Computed values

| Crystal | Space group | Method | Elastic Debye temperature [K] |
|---|---|---|---|
| As1 H1 Na1 Rb1 | #156 | DFT-PBEsol | 201.5 |
| BaSrPtBr | P21/m | HSEsol | 154.7 |